First-principles data

Compound	System	Method	Remark	Result
low-density amorphous InGaZnO$_{4}$ (5.24 g/cm³) with an O vacancy	model 2 (168 atoms/cell)	HSE06 (relaxed in HSE06) + transition-state theory with r²SCAN prefactors	a learned potential made the glass; not checked against measurements	log₁₀ D$_{eff}$ (cm² s⁻¹) at 100 °C, accounting for trapping in charge state 0, with the Fermi level at the conduction-band minimum -26.3; log₁₀ D$_{eff}$ (cm² s⁻¹) at 200 °C, accounting for trapping in charge state 0, with the Fermi level at the conduction-band minimum -21.1; log₁₀ D$_{eff}$ (cm² s⁻¹) at 300 °C, accounting for trapping in charge state 0, with the Fermi level at the conduction-band minimum -17.8; log₁₀ D$_{eff}$ (cm² s⁻¹) at 400 °C, accounting for trapping in charge state 0, with the Fermi level at the conduction-band minimum -15.4
an O vacancy in amorphous In-Ga-Zn oxide (In:Ga:Zn = 2:3:1)	174-atom sample no. 6	HISS + transition-state theory with r²SCAN prefactors	a learned potential made the glass; not checked against measurements; the highest saddle's energy is only estimated; a lower path may be missing	base-10 logarithm of the defect diffusivity in cm²/s at 100 °C in the +2 charge state -23.9; base-10 logarithm of the defect diffusivity in cm²/s at 200 °C in the +2 charge state -18.9; base-10 logarithm of the defect diffusivity in cm²/s at 300 °C in the +2 charge state -15.7; base-10 logarithm of the defect diffusivity in cm²/s at 400 °C in the +2 charge state -13.5
H_i defect in amorphous Ga-Zn oxide, cation ratio Ga:Zn = 2:1	sample average	r²SCAN + transition-state theory	a learned potential made the glass; the activation energy is too high, to judge by measurements	base-10 logarithm of the defect diffusivity in cm²/s at 100 °C in the +1 charge state -17.6; base-10 logarithm of the defect diffusivity in cm²/s at 200 °C in the +1 charge state -14.2; base-10 logarithm of the defect diffusivity in cm²/s at 300 °C in the +1 charge state -12.0; base-10 logarithm of the defect diffusivity in cm²/s at 400 °C in the +1 charge state -10.4
oxygen vacancy in amorphous In–Ga–Zn–O (In:Ga:Zn = 1:4:1)	model 1 (174 atoms/cell)	HISS + transition-state theory with r²SCAN prefactors	a learned potential made the glass; not checked against measurements; corrected for the glass's own relaxation; a lower path may be missing	log₁₀ D$_{eff}$ (cm² s⁻¹) at 100 °C, accounting for trapping in charge state 0, with the Fermi level at the conduction-band minimum -35.4; log₁₀ D$_{eff}$ (cm² s⁻¹) at 200 °C, accounting for trapping in charge state 0, with the Fermi level at the conduction-band minimum -28.6; log₁₀ D$_{eff}$ (cm² s⁻¹) at 300 °C, accounting for trapping in charge state 0, with the Fermi level at the conduction-band minimum -24.2; log₁₀ D$_{eff}$ (cm² s⁻¹) at 400 °C, accounting for trapping in charge state 0, with the Fermi level at the conduction-band minimum -21.1
oxygen vacancy in amorphous In–Ga–Zn–O (In:Ga:Zn = 1:1:2)	model 3 (162 atoms/cell)	DD-PBE0 + transition-state theory with r²SCAN prefactors	a learned potential made the glass; not checked against measurements	log₁₀ D$_{eff}$ (cm² s⁻¹) at 100 °C, accounting for trapping in charge state 0, with the Fermi level at the conduction-band minimum -25.4; log₁₀ D$_{eff}$ (cm² s⁻¹) at 200 °C, accounting for trapping in charge state 0, with the Fermi level at the conduction-band minimum -19.9; log₁₀ D$_{eff}$ (cm² s⁻¹) at 300 °C, accounting for trapping in charge state 0, with the Fermi level at the conduction-band minimum -16.3; log₁₀ D$_{eff}$ (cm² s⁻¹) at 400 °C, accounting for trapping in charge state 0, with the Fermi level at the conduction-band minimum -13.8
H interstitial in 3:1:2 (In:Ga:Zn) amorphous In-Ga-Zn oxide	model 2 (168 atoms/cell)	HSE06 + transition-state theory with r²SCAN prefactors	a learned potential made the glass; the activation energy is too high, to judge by measurements; the highest saddle's energy is only estimated	base-10 logarithm of the defect diffusivity in cm²/s at 100 °C in the +1 charge state -22.1; base-10 logarithm of the defect diffusivity in cm²/s at 200 °C in the +1 charge state -17.6; base-10 logarithm of the defect diffusivity in cm²/s at 300 °C in the +1 charge state -14.7; base-10 logarithm of the defect diffusivity in cm²/s at 400 °C in the +1 charge state -12.7
oxygen vacancy in amorphous In–Ga–O (In:Ga = 3:1)	model 8 (180 atoms/cell)	HISS + transition-state theory with r²SCAN prefactors	a learned potential made the glass; not checked against measurements; the highest saddle's energy is only estimated; corrected for the glass's own relaxation	base-10 logarithm of the defect diffusivity in cm²/s at 100 °C in the +2 charge state -25.5; base-10 logarithm of the defect diffusivity in cm²/s at 200 °C in the +2 charge state -20.0; base-10 logarithm of the defect diffusivity in cm²/s at 300 °C in the +2 charge state -16.5; base-10 logarithm of the defect diffusivity in cm²/s at 400 °C in the +2 charge state -14.0
an O vacancy in amorphous In-Ga oxide (In:Ga = 2:1)	180-atom sample no. 5	r²SCAN + transition-state theory	a learned potential made the glass; not checked against measurements; corrected for the glass's own relaxation	base-10 logarithm of the defect diffusivity in cm²/s at 100 °C in the +2 charge state -18.2; base-10 logarithm of the defect diffusivity in cm²/s at 200 °C in the +2 charge state -14.7; base-10 logarithm of the defect diffusivity in cm²/s at 300 °C in the +2 charge state -12.4; base-10 logarithm of the defect diffusivity in cm²/s at 400 °C in the +2 charge state -10.8
oxygen vacancy in amorphous In–Zn–O (In:Zn = 1:2)	model 2 (156 atoms/cell)	HSE06 (relaxed in HSE06) + transition-state theory with r²SCAN prefactors	a learned potential made the glass; not checked against measurements; corrected for the glass's own relaxation	log₁₀ D$_{eff}$ (cm² s⁻¹) at 300 °C, accounting for trapping in charge state 0, with the Fermi level at the conduction-band minimum -10.6; log₁₀ D$_{eff}$ (cm² s⁻¹) at 400 °C, accounting for trapping in charge state 0, with the Fermi level at the conduction-band minimum -9.1
oxygen vacancy in amorphous Ga–Zn–O (Ga:Zn = 1:2)	sample average	HISS + transition-state theory with r²SCAN prefactors	a learned potential made the glass; not checked against measurements	log₁₀ D$_{eff}$ (cm² s⁻¹) at 100 °C, accounting for trapping in charge state 0, with the Fermi level at the conduction-band minimum -33.7; log₁₀ D$_{eff}$ (cm² s⁻¹) at 200 °C, accounting for trapping in charge state 0, with the Fermi level at the conduction-band minimum -26.6; log₁₀ D$_{eff}$ (cm² s⁻¹) at 300 °C, accounting for trapping in charge state 0, with the Fermi level at the conduction-band minimum -22.0; log₁₀ D$_{eff}$ (cm² s⁻¹) at 400 °C, accounting for trapping in charge state 0, with the Fermi level at the conduction-band minimum -18.8
H_i defect in amorphous Ga-Zn oxide, cation ratio Ga:Zn = 1:1	model 6 (162 atoms/cell)	HSE06 (relaxed in HSE06) + transition-state theory with r²SCAN prefactors	a learned potential made the glass; the activation energy is too high, to judge by measurements	base-10 logarithm of the defect diffusivity in cm²/s at 100 °C in the +1 charge state -17.9; base-10 logarithm of the defect diffusivity in cm²/s at 200 °C in the +1 charge state -14.5; base-10 logarithm of the defect diffusivity in cm²/s at 300 °C in the +1 charge state -12.3; base-10 logarithm of the defect diffusivity in cm²/s at 400 °C in the +1 charge state -10.8
H interstitial in 1:2:1 (In:Ga:Zn) amorphous In-Ga-Zn oxide	model 4 (171 atoms/cell)	HSE06 (relaxed in HSE06) + transition-state theory with r²SCAN prefactors	a learned potential made the glass; the activation energy is too high, to judge by measurements	base-10 logarithm of the defect diffusivity in cm²/s at 100 °C in the +1 charge state -20.3; base-10 logarithm of the defect diffusivity in cm²/s at 200 °C in the +1 charge state -16.3; base-10 logarithm of the defect diffusivity in cm²/s at 300 °C in the +1 charge state -13.8; base-10 logarithm of the defect diffusivity in cm²/s at 400 °C in the +1 charge state -12.0
oxygen vacancy in amorphous In–Ga–Zn–O (In:Ga:Zn = 4:1:1)	model 2 (174 atoms/cell)	HSE06 (relaxed in HSE06) + transition-state theory with r²SCAN prefactors	a learned potential made the glass; not checked against measurements; the highest saddle's energy is only estimated; corrected for the glass's own relaxation	base-10 logarithm of the defect diffusivity in cm²/s at 100 °C in the +2 charge state -21.8; base-10 logarithm of the defect diffusivity in cm²/s at 200 °C in the +2 charge state -17.5; base-10 logarithm of the defect diffusivity in cm²/s at 300 °C in the +2 charge state -14.7; base-10 logarithm of the defect diffusivity in cm²/s at 400 °C in the +2 charge state -12.8
oxygen vacancy in amorphous In–Ga–Zn–O (In:Ga:Zn = 3:1:1)	model 3 (168 atoms/cell)	HSE06 (relaxed in HSE06) + transition-state theory with r²SCAN prefactors	a learned potential made the glass; not checked against measurements; the highest saddle's energy is only estimated	base-10 logarithm of the defect diffusivity in cm²/s at 100 °C in the +2 charge state -19.6; base-10 logarithm of the defect diffusivity in cm²/s at 200 °C in the +2 charge state -15.7; base-10 logarithm of the defect diffusivity in cm²/s at 300 °C in the +2 charge state -13.2; base-10 logarithm of the defect diffusivity in cm²/s at 400 °C in the +2 charge state -11.5
an O vacancy in amorphous Ga2O3	180-atom sample no. 5	HSE06 (relaxed in HSE06) + transition-state theory with r²SCAN prefactors	a learned potential made the glass; not checked against measurements	log₁₀ D$_{eff}$ (cm² s⁻¹) at 100 °C, accounting for trapping in charge state 0, with the Fermi level at the conduction-band minimum -33.9; log₁₀ D$_{eff}$ (cm² s⁻¹) at 200 °C, accounting for trapping in charge state 0, with the Fermi level at the conduction-band minimum -26.7; log₁₀ D$_{eff}$ (cm² s⁻¹) at 300 °C, accounting for trapping in charge state 0, with the Fermi level at the conduction-band minimum -22.1; log₁₀ D$_{eff}$ (cm² s⁻¹) at 400 °C, accounting for trapping in charge state 0, with the Fermi level at the conduction-band minimum -18.9
oxygen vacancy in amorphous In–Ga–O (In:Ga = 1:1)	sample average	DD-PBE0 + transition-state theory with r²SCAN prefactors	a learned potential made the glass; not checked against measurements	base-10 logarithm of the defect diffusivity in cm²/s at 100 °C in the +2 charge state -20.8; base-10 logarithm of the defect diffusivity in cm²/s at 200 °C in the +2 charge state -16.7; base-10 logarithm of the defect diffusivity in cm²/s at 300 °C in the +2 charge state -14.1; base-10 logarithm of the defect diffusivity in cm²/s at 400 °C in the +2 charge state -12.2
H_i defect in amorphous In-Zn oxide, cation ratio In:Zn = 5:1	model 5 (174 atoms/cell)	HSE06 + transition-state theory with r²SCAN prefactors	a learned potential made the glass; the activation energy is too high, to judge by measurements	base-10 logarithm of the defect diffusivity in cm²/s at 100 °C in the +1 charge state -18.6; base-10 logarithm of the defect diffusivity in cm²/s at 200 °C in the +1 charge state -14.8; base-10 logarithm of the defect diffusivity in cm²/s at 300 °C in the +1 charge state -12.3; base-10 logarithm of the defect diffusivity in cm²/s at 400 °C in the +1 charge state -10.5
oxygen vacancy in amorphous In–Ga–Zn–O (In:Ga:Zn = 2:1:3)	model 3 (162 atoms/cell)	HISS + transition-state theory with r²SCAN prefactors	a learned potential made the glass; not checked against measurements; a lower path may be missing	base-10 logarithm of the defect diffusivity in cm²/s at 100 °C in the +2 charge state -21.5; base-10 logarithm of the defect diffusivity in cm²/s at 200 °C in the +2 charge state -17.3; base-10 logarithm of the defect diffusivity in cm²/s at 300 °C in the +2 charge state -14.5; base-10 logarithm of the defect diffusivity in cm²/s at 400 °C in the +2 charge state -12.6
an O vacancy in amorphous Ga-Zn oxide (Ga:Zn = 5:1)	174-atom sample no. 3	HISS + transition-state theory with r²SCAN prefactors	a learned potential made the glass; not checked against measurements; the highest saddle's energy is only estimated; corrected for the glass's own relaxation	base-10 logarithm of the defect diffusivity in cm²/s at 100 °C in the +2 charge state -22.8; base-10 logarithm of the defect diffusivity in cm²/s at 200 °C in the +2 charge state -18.1; base-10 logarithm of the defect diffusivity in cm²/s at 300 °C in the +2 charge state -15.1; base-10 logarithm of the defect diffusivity in cm²/s at 400 °C in the +2 charge state -12.9
H_i defect in amorphous In-Zn oxide, cation ratio In:Zn = 1:3	model 3 (153 atoms/cell)	HISS + transition-state theory with r²SCAN prefactors	a learned potential made the glass; the activation energy is too high, to judge by measurements	base-10 logarithm of the defect diffusivity in cm²/s at 100 °C in the +1 charge state -21.8; base-10 logarithm of the defect diffusivity in cm²/s at 200 °C in the +1 charge state -17.4; base-10 logarithm of the defect diffusivity in cm²/s at 300 °C in the +1 charge state -14.5; base-10 logarithm of the defect diffusivity in cm²/s at 400 °C in the +1 charge state -12.5
H interstitial in 5:1:6 (In:Ga:Zn) amorphous In-Ga-Zn oxide	model 2 (162 atoms/cell)	HSE06 (relaxed in HSE06) + transition-state theory with r²SCAN prefactors	a learned potential made the glass; the activation energy is too high, to judge by measurements	base-10 logarithm of the defect diffusivity in cm²/s at 100 °C in the +1 charge state -14.2; base-10 logarithm of the defect diffusivity in cm²/s at 200 °C in the +1 charge state -11.7; base-10 logarithm of the defect diffusivity in cm²/s at 300 °C in the +1 charge state -10.1; base-10 logarithm of the defect diffusivity in cm²/s at 400 °C in the +1 charge state -9.0
H_i defect in amorphous In-Ga oxide, cation ratio In:Ga = 1:5	model 8 (180 atoms/cell)	r²SCAN + transition-state theory	a learned potential made the glass; the activation energy is too high, to judge by measurements	base-10 logarithm of the defect diffusivity in cm²/s at 100 °C in the +1 charge state -18.6; base-10 logarithm of the defect diffusivity in cm²/s at 200 °C in the +1 charge state -14.9; base-10 logarithm of the defect diffusivity in cm²/s at 300 °C in the +1 charge state -12.4; base-10 logarithm of the defect diffusivity in cm²/s at 400 °C in the +1 charge state -10.8
oxygen vacancy in amorphous In–Ga–Zn–O (In:Ga:Zn = 2:1:2)	model 5 (161 atoms/cell)	r²SCAN + transition-state theory	a learned potential made the glass; not checked against measurements; corrected for the glass's own relaxation	base-10 logarithm of the defect diffusivity in cm²/s at 100 °C in the +2 charge state -23.2; base-10 logarithm of the defect diffusivity in cm²/s at 200 °C in the +2 charge state -18.9; base-10 logarithm of the defect diffusivity in cm²/s at 300 °C in the +2 charge state -16.2; base-10 logarithm of the defect diffusivity in cm²/s at 400 °C in the +2 charge state -14.2
interstitial H in amorphous In-Ga-Zn oxide (In:Ga:Zn = 1:3:2)	168-atom sample no. 2	r²SCAN + transition-state theory	a learned potential made the glass; the activation energy is too high, to judge by measurements	log₁₀ D$_{eff}$ (cm² s⁻¹) at 100 °C, accounting for trapping in charge state -1, with the Fermi level at the conduction-band minimum -18.5; log₁₀ D$_{eff}$ (cm² s⁻¹) at 200 °C, accounting for trapping in charge state -1, with the Fermi level at the conduction-band minimum -14.8; log₁₀ D$_{eff}$ (cm² s⁻¹) at 300 °C, accounting for trapping in charge state -1, with the Fermi level at the conduction-band minimum -12.4; log₁₀ D$_{eff}$ (cm² s⁻¹) at 400 °C, accounting for trapping in charge state -1, with the Fermi level at the conduction-band minimum -10.7